Calculated properties

Zr2AlSn in P21/m; DFT (r2SCAN); Zr 4d orbital occupancy per atom: 3.1; occupied Zr 4d band center relative to the Fermi level: -1.60 eV; Al 3p orbital occupancy per atom: 2.3; occupied Al 3p band center relative to the Fermi level: -2.46 eV; Sn 5s orbital occupancy per atom: 1.2; occupied Sn 5s band center relative to the Fermi level: -8.09 eV
K2NiF4-type ZrSr₂O₄; DFT (r2SCAN); Zr 4d orbital occupancy per atom: 1.8; mean energy of the filled zirconium 4d states measured from the valence band edge: -2.87 eV; O 2p orbital occupancy per atom: 5.2; mean energy of the filled oxygen 2p states measured from the valence band edge: -1.55 eV
SnCo₂Y₂ in C2/c, no. 15; DFT (r2SCAN); Sn 5p orbital occupancy per atom: 3.2; occupied Sn 5p band center relative to the Fermi level: -2.73 eV
Bi₂Ag₂Ba in I4/mmm, no. 139; r²SCAN+rVV10; Bi 6p orbital occupancy per atom: 4.1; occupied Bi 6p band center relative to the Fermi level: -2.78 eV